DFT results

| Formula | Symmetry | System | Method | Remark | Result |
|---|---|---|---|---|---|
| Ti4C3N | Pm-3m | +1.6% biaxial strain in the (001) plane | GFN1-xTB (tight binding) | - | atomic volume 9.9 A^3/atom |
| SnSiO4 | Cmmm, no. 65 | -0.8% [100] uniaxial strain | PBE0@PBE | - | calculated direct band gap 4.839 eV |
| TiVO4 | P-421m | -2% uniaxial strain along [001] | DFT (PBEsol) | - | near-Fermi-level density of states (DOS, window half-width ≈ 0.4 eV) 0.391 states/eV per atom; spin polarization ratio near the Fermi energy 75.66 %; maximum spin magnetic moment on a single atom 0.700 Bohr magnetons; total energy per atom referenced to zero strain 4.707 meV per atom; axial stress under uniaxial loading (tensile positive) -7.582 GPa |
| Mo2SSe3 | - | sheet | HSE06@PBE | - | calculated direct band gap 2.107 eV |
| Ba2CaTi3O9 | Amm2 | - | DFT (PBE) | - | calculated electronic band gap 2.30 eV |
| MnZrO3 | R-3 | on the lattice of MnTiO3 | rev-vdW-DF2+U | - | m_h* (harmonic average over directions) 2.357 m0; maximum spin magnetic moment on a single atom 4.565 Bohr magnetons |
| Y2Ga3Sb5 | Imm2, no. 44 | - | DFT (PBEsol) | - | mass density 5.607 g cm⁻³; mean NN distance 2.708 Å; unit-cell parameter a 4.496 Å; lattice parameter b 20.26 Å; unit-cell edge length c 6.475 Å; average Y-site bond length (4 nearest neighbors) 3.067 Å |
| ZnCdMg2O4 | C2/m, no. 12 | - | DFT (PBE) | doubtful: the cell isn't fully relaxed | enthalpy of formation -1.78 eV/atom |
| PdPtIr2Si4 | Pm, no. 6 | ε_biax = +1.6% in the (001) plane | DFT (r2SCAN) | - | unit-cell parameter a 5.554 Å; lattice parameter b 3.583 Å; unit-cell edge length c 5.988 Å; mass density 11.13 g cm⁻³; mean NN distance 2.412 Å; shortest Pt–neighbor distance in the first coordination shell 2.442 Å |
| CoMn4Li7O12 | C2, no. 5 | ε_biax = +2% in the (001) plane | DFT (PBEsol) | not the ground state; doubtful | longest center-to-vertex distance in the Li coordination polyhedron 2.251 Å |
| Nb6HgSn | Pm-3 | - | DFT (PBE) | doubtful: the k-mesh, or the interpolation on it, may be too coarse | near-Fermi-level density of states (DOS, window half-width ≈ 0.2 eV) 1.536 states/eV per atom |
| TiHfGeSi3 | C2, no. 5 | -0.5% [100] uniaxial strain | PET-OMAD-S (machine-learned potential) | - | atomic volume 15.2 A^3/atom |